Calculated properties

[r²SCAN molecular dynamics] AlN(0001), with three F for every four top Al atoms, recoil ejection of AlF2 from the surface, kick along the outward normal to the group AlF2 as a whole with ligands that it shared with its neighbours, which has 3 Al-N and 2 F-Al bonds to the surface and whose Al lies 1.69 Å below the highest atom, 1.00 nm² cell at 0 K, one trajectory after a recoil of 18.94 eV: rise of the AlF2 (at 7.31 fs) = 0.53 Å, rise of the AlF2 (at 15.2 fs) = 1.04 Å, rise of the AlF2 (at 23.63 fs) = 1.51 Å, rise of the AlF2 (at 35.3 fs) = 2.07 Å, rise of the AlF2 (at 47.17 fs) = 2.56 Å, rise of the AlF2 (at 60.28 fs) = 3.02 Å